{"compound": "orthorhombic AlGaMgO4", "space_group": "#74", "system": "interstitial He", "method": "DFT (r2SCAN)", "Eb of one added He atom [eV]": -1.28, "excess volume of the cell with one added He atom over the pristine cell [Å3]": 2.8, "total magnetic moment of the cell with one extra He atom relative to the pristine cell [μB]": 0.00}
{"compound": "ZnTa2O6", "space_group": "R3", "system": "interstitial He", "method": "DFT (r2SCAN)", "remark": "in a cell of 18 atoms", "Eb of one added He atom [eV]": -0.37, "excess volume of the cell with one added He atom over the pristine cell [Å3]": 3.0}
{"compound": "SrW4Re2N9", "space_group": "Amm2", "system": "interstitial He", "method": "DFT (r2SCAN)", "Eb of one added He atom [eV]": -0.24, "excess volume of the cell with one added He atom over the pristine cell [Å3]": 1.4, "total magnetic moment of the cell with one extra He atom relative to the pristine cell [μB]": 0.00}
{"compound": "Sc4C3", "space_group": "I-43d", "system": "interstitial He", "method": "DFT (r2SCAN)", "Eb of one added He atom [eV]": -2.48, "excess volume of the cell with one added He atom over the pristine cell [Å3]": 7.3, "total magnetic moment of the cell with one extra He atom relative to the pristine cell [μB]": 0.00}
{"compound": "tetragonal Sc5CN4", "space_group": "#87", "system": "interstitial He", "method": "DFT (r2SCAN)", "Eb of one added He atom [eV]": -3.19, "excess volume of the cell with one added He atom over the pristine cell [Å3]": 5.1, "total magnetic moment of the cell with one extra He atom relative to the pristine cell [μB]": 0.83}
{"compound": "rhombohedral Pt9Sc8Ca2", "space_group": "#166", "system": "interstitial He", "method": "DFT (r2SCAN)", "Eb of one added He atom [eV]": -0.86, "excess volume of the cell with one added He atom over the pristine cell [Å3]": 5.5, "total magnetic moment of the cell with one extra He atom relative to the pristine cell [μB]": 0.00}
{"compound": "orthorhombic Ta2Sc5N8", "space_group": "#71", "system": "interstitial He", "method": "DFT (r2SCAN)", "Eb of one added He atom [eV]": -0.70, "excess volume of the cell with one added He atom over the pristine cell [Å3]": 1.8, "total magnetic moment of the cell with one extra He atom relative to the pristine cell [μB]": 0.00}
{"compound": "tetragonal Zr4HfN5", "space_group": "#87", "system": "interstitial He", "method": "DFT (r2SCAN)", "Eb of one added He atom [eV]": -3.96, "excess volume of the cell with one added He atom over the pristine cell [Å3]": 5.2, "total magnetic moment of the cell with one extra He atom relative to the pristine cell [μB]": 0.00}